Simulation summary

* Mn2RuGa (space group P4/mmm): r2SCAN total magnetic moment per atom 0.00 μB/atom; vs lab value: Mn2RuGa (C1b, F-43m): saturation moment per atom = 0.1 μB (cubic film)
* CaPdSn2 (space group Cmcm): PBEsol mean atomic volume 22.6 Å^3/atom
* C34H20F4O2 (space group P-1): HSE06+D3(BJ) softest optical mode frequency at q = 0 (negative if unstable) 47.38 1/cm
* Mg3Co4Ga (space group P4/mmm): MACE-MPA-0 (machine-learned potential) mean atomic volume 13.6 Å^3/atom
* ordered Hg0.5Cd0.5Se (space group P3m1): HSE06 calculated lowest direct bandgap 0.473 eV
* Li4CoSn2S7 (lithium cobalt tin sulfide) (space group C2): ωB97X largest on-site spin moment 2.579 μB
* S4Sb3 (space group R-3m): r2SCAN+rVV10 DOS within ~0.2 eV of E_F 0.364 states/eV per atom
* CdInAlSe4 (cadmium indium aluminum selenide) (space group I-4): CAM-B3LYP calculated lowest direct bandgap 4.830 eV
* NbWMoS6 (niobium tungsten molybdenum sulfide) (space group P3m1), +1.5% [11-20] uniaxial strain: rVV10 DOS within ~0.2 eV of E_F 0.322 states/eV per atom, total energy per atom referenced to zero strain 2.261 meV/atom, tension-positive uniaxial stress 2.500 GPa
* Ca4NiCo3 (space group Pmm2): PET-OMat-S (machine-learned potential) Hill shear modulus 22.49 GPa, modulus of elasticity (Hill average) 57.35 GPa, Poisson's ratio (Hill) 0.275, speed of sound (longitudinal, polycrystalline) 4.429 km s⁻¹, polycrystalline transverse sound velocity 2.468 km s⁻¹, Debye temperature (elastic) 290.9 K
* LaNbS4 (space group I41/a): r2SCAN calculated band gap E_g 1.59 eV
* AgNSiO (space group Cmcm): TASK calculated band gap E_g 0.00 eV
* Cd3Cu3TeS3Se2 (space group Cm): SevenNet-l3i5 (machine-learned potential) bulk modulus K 54 GPa
* GeNi2O4 (space group Fd-3m), 5 GPa: r2SCAN mean atomic volume 9.7 Å^3/atom
* Au-Cu-In compound Au4Cu3In (space group I4/mmm), +1.6% [100] uniaxial strain: r2SCAN DOS within ~0.2 eV of E_F 0.314 states/eV per atom, tension-positive uniaxial stress 0.108 GPa
* Co-Ni compound Co7Ni (space group Fm-3m): r2SCAN mean atomic volume 10.7 Å^3/atom